DFT results

Calculations on Ti3NbN in Pm-3m with GGA-PBEsol yield a formation energy of -0.81 eV per atom.
With r2SCAN meta-GGA, we obtain for Mn2Co2Al7 in C2/m a formation energy of -0.31 eV per atom.
Calculations on Hf2CoAl3 in Cmmm with DFT-LDA yield a volume of 15.8 Å³ per atom.
With rMS-RPBEl, we obtain for Li4Zn3 in P6/mmm (remark: doubtful: it includes the strain energy of another functional's geometry) an energy relative to the I4/mmm structure of -48.00 meV/atom.
Calculations on K2MgCl2I2 in I4/mmm with MACE-MPA-0 (machine-learned potential) yield an elastic constant C44 of 7.92 GPa, a Poisson's ratio (Hill average) of 0.268, a longitudinal speed of sound in a polycrystal of 3.200 km/s, a transverse speed of sound in a polycrystal of 1.801 km/s and an elastic Debye temperature of 185.4 K.
With HSE06 hybrid DFT, we obtain for Ba2SrIn2As4 in C2/m a computed smallest direct gap of 0.880 eV.
With HSE03, we obtain for potassium lithium molybdate (KLiMoO4) in I-4 (on the lattice of KLiCrO4) a computed smallest direct gap of 6.039 eV.
Calculations on RuOCl2 in Immm (at 4 GPa) with r²SCAN+D3(BJ) yield a computed band gap of 0.00 eV.